Calculated properties

8H-SiC (P63mc)
functional: r²SCAN
remark: signs depend on the cell's orientation
electronic contribution to the electro-optic coefficient r33: -1.00 pm/V
electronic contribution to the electro-optic coefficient r13: 0.53 pm/V
electronic contribution to the electro-optic coefficient r51: 0.52 pm/V

Hf2Pt2AlSb (I-42d)
functional: r²SCAN
high-frequency relative permittivity: 15.0
phonon contribution to the static permittivity: 4.26
refractive index n: 3.87
birefringence: 0.024
reflectance in the transparent region below the gap: 0.348
electronic dipole polarizability: 24.2 Å³ per formula unit

Bi3SbSe6 (P2_1/m)
functional: HSE06 + SOC
intrinsic Seebeck coefficient at 600 K with DOS scattering: -677 μV K⁻¹
intrinsic Seebeck coefficient at 900 K with DOS scattering: -459 μV K⁻¹

Ga2HfF6 (P4_2/mnm)
functional: r2SCAN+rVV10
E_f: -2.93 eV per atom

MgInAlTe4 (I-4)
functional: r2SCAN and r2SCAN+rVV10
high-frequency relative permittivity: 7.07
phonon contribution to the static permittivity: 2.47
refractive index n: 2.66
birefringence: 0.019
reflectance in the transparent region below the gap: 0.206
electronic dipole polarizability: 37.5 Å³ per formula unit

CaTi4O8 (P-1)
functional: r2SCAN+U and HSE06
ε_s: 23.7

AuS (C2/m)
functional: r2SCAN + SOC
remark: The undoped crystal's own electrons and holes change the coefficient by 10 μV/K or more up to 10¹⁸ per cm³ at 600 K and up to 10¹⁹ at 900 K, and the second set's often at heavier doping and lower temperature too. Those values, of which some even have their sign reversed, hang on the gap, and on giving electrons and holes the same relaxation time. r2SCAN usually makes a gap too narrow. HSE06 gives these bands a gap of 1.00 eV
undoped Seebeck coefficient along the best-conducting direction at 300 K: -400 μV K⁻¹
undoped Seebeck coefficient along the best-conducting direction at 600 K: -236 μV K⁻¹
undoped Seebeck coefficient along the best-conducting direction at 900 K: -179 μV K⁻¹
intrinsic Seebeck coefficient along the second most conductive axis at 300 K: -624 μV K⁻¹
intrinsic Seebeck coefficient along the second most conductive axis at 600 K: -343 μV K⁻¹
intrinsic Seebeck coefficient along the second most conductive axis at 900 K: -230 μV K⁻¹

sinoite (disilicon dinitride oxide)
functional: r²SCAN
Fröhlich polaron binding energy E_p (hole): 326 meV
electron polaron binding energy (Fröhlich model): 127 meV

InAlO3 (P6_3/mmc), hole-type charge carriers
functional: r2SCAN + SOC
Seebeck coefficient (1e+18 cm⁻³ doping, 900 K): 871 μV K⁻¹
Seebeck coefficient (1e+19 cm⁻³ doping, 900 K): 673 μV K⁻¹
Seebeck coefficient (1e+20 cm⁻³ doping, 900 K): 475 μV K⁻¹
Seebeck coefficient (1e+21 cm⁻³ doping, 900 K): 279 μV K⁻¹

BaGeB2Se6 (P1), n-type conduction
functional: r2SCAN + SOC
Seebeck coefficient (1e+18 cm⁻³ doping, 300 K): -644 μV K⁻¹
Seebeck coefficient (1e+19 cm⁻³ doping, 300 K): -447 μV K⁻¹
Seebeck coefficient (1e+20 cm⁻³ doping, 300 K): -260 μV K⁻¹
Seebeck coefficient (1e+21 cm⁻³ doping, 300 K): -101 μV K⁻¹

NaGdCl4 (P-1), at 300 K
functional: r2SCAN+rVV10
a-axis κ_ph within one 100 nm crystallite: 0.68 W m-1 K-1
κ_L along b in a single 100 nm grain: 0.81 W m-1 K-1
grain-interior phonon thermal conductivity parallel to c at 100 nm grain size: 0.64 W m-1 K-1

Ca2VN3 (C2/c)
functional: r²SCAN
remark: without LO-TO splitting
highest Γ-point phonon frequency: 944 cm⁻¹

BaSn(PO4)2 (P-3), at 600 K
functional: r²SCAN
phonon thermal conductivity along the a axis: 1.6 W m-1 K-1
LTC along the b-axis: 1.6 W m-1 K-1
lattice thermal conductivity along the c axis: 0.96 W m-1 K-1

SrZn(CO3)2 (R-3), electrons
functional: r2SCAN + SOC
Seebeck coefficient (1e+18 cm⁻³ doping, 600 K): -587 μV K⁻¹
Seebeck coefficient (1e+19 cm⁻³ doping, 600 K): -389 μV K⁻¹
Seebeck coefficient (1e+20 cm⁻³ doping, 600 K): -200 μV K⁻¹
Seebeck coefficient (1e+21 cm⁻³ doping, 600 K): -63 μV K⁻¹

V3O7 (Pmmn)
functional: r2SCAN+U+rVV10
max. phonon frequency: 1104 cm⁻¹
frequency of the uppermost LO branch as q → 0: 1094 cm⁻¹
centroid of the phonon DOS: 428 cm⁻¹
Debye temperature θ_D from the average phonon frequency: 821 K
maximum phonon gap width Δω_max: 151 cm⁻¹
zero-point energy correction: 79.6 meV/atom

Ga2SnTe (I-42d), hole-type charge carriers
functional: HSE06 + SOC
(S²σ/τ)_max at T = 300 K subject to abs(S) ≥ 100 μV/K: 4.6 ×10¹⁰ W/(m K² s)
(S²σ/τ)_max at T = 600 K subject to abs(S) ≥ 100 μV/K: 17 ×10¹⁰ W/(m K² s)
(S²σ/τ)_max at T = 900 K subject to abs(S) ≥ 100 μV/K: 40 ×10¹⁰ W/(m K² s)

defect chalcopyrite HgAl2Te4, hole-type charge carriers
functional: HSE06 + SOC
(S²σ/τ)_max at T = 300 K: 7.2 ×10¹⁰ W/(m K² s)
(S²σ/τ)_max at T = 600 K: 24 ×10¹⁰ W/(m K² s)
(S²σ/τ)_max at T = 900 K: 40 ×10¹⁰ W/(m K² s)

BaAg2SnSeS3 (P1)
functional: r2SCAN+rVV10 and r2SCAN
electron Fröhlich coupling constant: 1.05
electron polaron binding energy E_p: 23 meV
m*_pol (electron): 0.35 m_0
hole polaron coupling constant (Froehlich alpha): 1.29
binding energy of the hole polaron: 28 meV
polaronic hole mass: 0.55 m_0

rock-salt zirconium(IV) carbide (Fm-3m), at 300 K
functional: r²SCAN
median phonon MFP for thermal transport: 66 nm
median phonon group velocity (heat-carrying modes): 3.9 km s⁻¹
median relaxation time of heat-carrying phonons: 14 ps

MgInAlS4 (I-4)
functional: r²SCAN
remark: signs depend on the cell's orientation
electronic contribution to the electro-optic coefficient r41: -1.72 pm/V
electronic contribution to the electro-optic coefficient r63: -1.77 pm/V
electronic contribution to the electro-optic coefficient r51: -0.53 pm/V
electronic contribution to the electro-optic coefficient r13: -0.54 pm/V

CuCrP2Se6 (C2)
functional: r2SCAN+rVV10
net spin moment: 0.30 μ_B/atom

Mn2FeNbO6 (R3)
functional: r2SCAN+U and HSE06
maximum thickness-shear-mode (TSM) coupling coefficient k²: 17.7 %
max. e31,f (clamped film): 1.75 C/m²
maximum energy harvesting figure of merit: 11.3 GPa

CuGaTeSe (I2_12_12_1)
functional: r2SCAN+rVV10
rms vibrational amplitude of copper along a single axis at T = 0 K: 0.052 Å
rms vibrational amplitude of gallium along a single axis at T = 0 K: 0.045 Å
rms vibrational amplitude of tellurium along a single axis at T = 0 K: 0.038 Å
rms vibrational amplitude of selenium along a single axis at T = 0 K: 0.042 Å

Hg2CdTe2Se (Cmc21), holes
functional: HSE06 + SOC
Seebeck coefficient (1e+18 cm⁻³ doping, 300 K): 413 μV K⁻¹
Seebeck coefficient (1e+19 cm⁻³ doping, 300 K): 238 μV K⁻¹
Seebeck coefficient (1e+20 cm⁻³ doping, 300 K): 109 μV K⁻¹
Seebeck coefficient (1e+21 cm⁻³ doping, 300 K): 28 μV K⁻¹